We ran GGA-PBEsol on a nanosheet of W2VS4Se2 and found that its ΔHf is -0.8 eV per atom. When hexagonal SnMoS4 in P-6m2, #187 (+1% biaxial strain in the (0001) plane) is calculated with PBE+D3(BJ), the volume per atom is 20 Å^3/atom. When monoclinic Sn2ZnO3 in C2/m, #12 is calculated with r²SCAN, the volume per atom is 16 Å^3/atom. When hexagonal Hf3Co3Ge2Si in P-62m, #189 is calculated with r²SCAN (remark: doubtful), the net magnetic moment μ is 0.2 μ_B/atom. When orthorhombic PdNiGeSi in Pmn21, #31 (-3% biaxial strain in the (001) plane) is calculated with GGA-PBEsol, the volume per atom is 14 Å^3/atom. We ran GGA-PBE on Cu3VSe2S2 in Cmm2 (-2.4% biaxial strain in the (010) plane) and found that its volume per atom is 21 Å^3/atom. When trigonal Mg3Zn5S7Se in P3m1, #156 is calculated with PBE+D3 (remark: doubtful: it includes the strain energy of another functional's geometry), the ΔHf is -1.1 eV per atom. We ran DFT-LDA on rhombohedral Mn2Co4InAl in R-3m, #166 and found that its density of states within about 0.2 eV of the Fermi energy is 0.682 states/eV per atom, its spin polarization around the Fermi energy is 65.66 % and its largest local spin magnetic moment μ_spin is 2.629 μB. When trigonal SnP in P-3m1, #164 is calculated with PET-MAD-S 1.6 (machine-learned potential), the volume per atom is 25 Å^3/atom. We ran PET-MAD-S 1.6 (machine-learned potential) on In4O4SSe in Pmmm (-1% biaxial strain in the (001) plane) and found that its strain energy per atom is 2.404 meV atom⁻¹ and its average of the two in-plane principal stresses (tension taken as positive) is -2.234 GPa. When hexagonal MoVTe4 in P-6m2, #187 (-0.75% biaxial strain in the (0001) plane) is calculated with rev-vdW-DF2, the density of states within about 0.2 eV of the Fermi energy is 0.307 states/eV per atom, the spin polarization around the Fermi energy is -17.74 %, the largest local spin magnetic moment μ_spin is 0.851 μB, the strain energy per atom is 1.151 meV atom⁻¹ and the average of the two in-plane principal stresses (tension taken as positive) is -0.971 GPa. When KLaSn2O6 in P4/mmm (+0.8% biaxial strain in the (001) plane) is calculated with PET-OMat-S (machine-learned potential), the volume per atom is 14 Å^3/atom. When rhombohedral Co3In2Te2 in R-3m, #166 (spins ferromagnetic) is calculated with GGA-PBE, the density of states within about 0.4 eV of the Fermi energy is 0.906 states/eV per atom, the spin polarization around the Fermi energy is -40.98 % and the largest local spin magnetic moment μ_spin is 0.803 μB. We ran rSCAN on a nanosheet of TiSnS2Se2 (remark: doubtful) and found that its E_vac − EF is 5.8 eV. We ran r²SCAN on Ta2Nb2CN3 in Cm and found that its shortest bond length from N to its first coordination sphere is 2.178 Å and its maximum distance from N to its first-shell neighbors is 2.358 Å. We ran rev-vdW-DF2 on hexagonal B2NP in P-6m2, #187 and found that its volume per atom is 12 Å^3/atom.